Computed values

Task: estimate the r2SCAN meta-GGA result for the point defect Ta_Al in cubic Ga3AlP4 (space group P-43m) (alloy with an ordered atomic arrangement).
Answer: Bader charge on Ta for defect charge state q = +2 1.75 e, Bader charge on Ta for defect charge state q = +1 1.61 e and Bader charge on Ta for defect charge state q = 0 1.43 e

Q: What does DFT (PBEsol) give for wz-ZnO:Na,Al with 25% Na and 25% Al as percentages of all cation sites (no applied stress, one SQS realization with cell contents Zn24Na12Al12O48) (remark: the same calculation in r2SCAN+rVV10 missed its lab check)?
A: The ε∞ (E ⊥ c) is 3.87 and the ε∞ (E ∥ c) is 3.93.

Task: estimate the PBEsol ΔSCF on r2SCAN+rVV10 geometries result for a Cl atom (bonded to Sn, and to Ir of the surface; one of 2 alike) of intact adsorbed SnCl4 on O-covered Ir(111) (0.25 ML, fcc sites, 2×2) (at a coverage of 0.98/nm²) (remark: not checked against measurements; at best metastable, as a reacted form is lower).
Answer: ΔBE(Cl 2p3/2) vs. Cl bonded to Sn in SnCl4(g) (adsorbate-free surface work function Φ added) -2.75 eV

Q: What does HSE06 hybrid DFT give for C on Si's site next to Ti on Si's site in beta-Si3N4 (space group P63/m) (charge -3, spin 1/2, about C1 symmetry, nucleus: N with 2 Si at 1.67 Å and 1 Ti at 2.04 Å, 2.04 Å from the atom with the most spin)?
A: The smallest-magnitude principal value of the ¹⁴N hyperfine tensor is -3.68 MHz, the principal component of A(¹⁴N) with the second-largest magnitude is -4.19 MHz, the largest-magnitude principal value of the ¹⁴N hyperfine tensor is -5.52 MHz and the core spin-polarisation contribution to the ¹⁴N Fermi contact term is 0.36 MHz.

Q: What does optB86b-vdW on r2SCAN geometries give for K migration by the vacancy mechanism in CoSi2 (space group Fm-3m) (on Si's site, paired with a vacancy of Si) (remark: not checked against measurements; an upper bound; activation energies built on it missed their lab check)?
A: The 3D migration barrier is 3.14 eV.

Task: estimate the rev-vdW-DF2 result for the band of the bend of OH bonded to two Zr (the higher in wavenumber of 2 such; one mode per cell) at the reacting site before the step O-H* + O-HfCl3* → (O)2HfCl2* + HCl (earlier: HfCl4 binds at O-H and loses Cl as HCl) on hydroxylated (-111) face of monoclinic-phase ZrO2 with bridge-bonded OH at an areal density of 4.5 nm⁻² (simulation cell of 1.3 nm²) (remark: not checked against measurements).
Answer: out-of-plane IR intensity per cell 0.2 km/mol

Task: estimate the DFT-LDA result for polar orthorhombic (Pca21) ZrO2 with Lu on 6.25% of the cation sites and compensating vacancies on 1.56% of the O sites ((111) film at +2% biaxial strain, one quasi-random Zr30Lu2O63 cell, uniform polarization reversal through the tetragonal structure) (remark: not checked against measurements; the tetragonal structure is distorted).
Answer: ferroelectric switching energy barrier 19.7 meV per formula unit, energy difference between the reversed and initial states at fixed dopant positions 7.2 meV per formula unit and Ps = ΔP/2 along the c axis 45.9 μC/cm²

Q: What does transition-state theory on PBEsol with r2SCAN+rVV10's prefactor give for a single Co adatom on monolayer WSe2 under 3% of biaxial tension (remark: the same calculation in r2SCAN+rVV10 missed its lab check on barriers; the adatom is metastable, as it's lower once it enters or rearranges the surface)?
A: The single-path hopping rate in the most favourable direction at 25 °C is 0.0022 s⁻¹, the single-path hopping rate in the most favourable direction at 100 °C is 3.5 s⁻¹, the single-path hopping rate in the most favourable direction at 250 °C is 16000 s⁻¹ and the single-path hopping rate in the most favourable direction at 400 °C is 1.7e+06 s⁻¹.